Simulation summary

Cs<sub>3</sub>NbO<sub>8</sub> in #121; DFT (r2SCAN); atomic volume: 19 Å^3/atom
CrRhPtPd in #99; hybrid DFT (HSE06); atomic volume: 14 Å^3/atom